Calculated properties

Experiment gives unstrained HgTe (cubic, F-43m) an electron mass of 0.03 m_e. PBE predicts that cinnabar-type mercury telluride (-1% (0001) biaxial strain) has an electron band mass of 0.53 m_e.
PBEsol gives KBiO2 (#166) (constrained to the RbBiO2 lattice) an electron band mass of 0.34 m_e.
PBEsol gives Ga3AlPAs3 (#160) (+2% (0001) biaxial strain, out-of-plane dimension fixed) an electron band mass of 0.05 m_e.
PBE predicts that MgCdZn2O4 (#160) (+1.5% (0001) biaxial strain, out-of-plane dimension fixed) has an electron band mass of 0.15 m_e.
r2SCAN predicts that Mg2ZnO3 (#156) has an electron band mass of 0.33 m_e.
LDA predicts that Mg2SiO4 (Fd-3m) (-0.8% uniaxial strain along [110]) has an electron band mass of 0.40 m_e.
PBE+D3(BJ) predicts that ordered Si0.5Ge2.5N4 (#6) (-2% (010) biaxial strain) has an electron band mass of 0.31 m_e.
PBE gives Cd3F2Br4 (#139) an electron band mass of 0.27 m_e.
WC gives InAlS3 (#148) an electron band mass of 0.13 m_e.
PBE gives Mg6S3Se2Te (#123) an electron band mass of 0.32 m_e.
PBE gives α-BiB3O6 (C2) (+1.5% biaxial strain in the (100) plane) an electron band mass of 0.97 m_e.
PBE predicts that cubic germanium telluride (#225) has an electron band mass of 0.05 m_e.
PBE gives KBiTi2O6 (#12) (remark: doubtful) an electron band mass of 1.20 m_e.
PBE predicts that tetragonal lead titanate (#99) (-3.6% (110) biaxial strain) has an electron band mass of 0.75 m_e.
PBEsol predicts that Na3GaO3 (#12) has an electron band mass of 0.36 m_e.
LDA gives SrCa3Zn2N4 (#38) (+1.5% (001) biaxial strain, out-of-plane dimension fixed) an electron band mass of 0.33 m_e.
LDA gives KTlBr2 (#164) an electron band mass of 0.34 m_e.
LDA predicts that In3GaP4 (R3m) (-1.5% uniaxial strain along [0001]) has an electron band mass of 0.08 m_e.
LDA predicts that Sr2AlNbO6 (P4/mmm) (on the lattice of Sr2ScNbO6) has an electron band mass of 0.40 m_e.
PBEsol gives Al2AsSb (P-4m2) (+1% biaxial strain in the (001) plane) an electron band mass of 0.13 m_e.
PBEsol predicts that Mg2Cd4SeTe5 (#25) has an electron band mass of 0.10 m_e.
PBE gives SnCSi2O8 (#5) (+3% (010) biaxial strain, out-of-plane dimension fixed) an electron band mass of 0.73 m_e.
rev-vdW-DF2 predicts that α-selenium monobromide (external pressure of 6 GPa) has an electron band mass of 0.40 m_e.
PBEsol gives ordered Cd0.5Zn0.5S (#156) an electron band mass of 0.15 m_e.
PBE gives ordered AlP0.5As0.5 (#160) an electron band mass of 0.33 m_e.
LDA+SOC predicts that SnMgS2 (I4mm) (remark: doubtful) has an electron band mass of 0.22 m_e.
PBEsol predicts that Sc3TaO7 (C2221) (+2% biaxial strain in the (001) plane) has an electron band mass of 1.41 m_e.
PBEsol predicts that InAl3P2As2 (#25) (+3% (010) biaxial strain, out-of-plane dimension fixed) (remark: doubtful) has an electron band mass of 0.31 m_e.
PBE+D3(BJ) gives CdZnTe2 (P3m1) an electron band mass of 0.08 m_e.
optB88-vdW predicts that SnGe2Si3N8 (#6) has an electron band mass of 0.36 m_e.
rVV10 predicts that trigonal GST-147 (-2.4% (0001) biaxial strain) (remark: doubtful: the gap is so narrow that the bands may be inverted) has an electron band mass of 0.14 m_e.
PBEsol gives Pb2ZrSnO6 (#38) (constrained to the Pb2TiSnO6 lattice) an electron band mass of 0.31 m_e.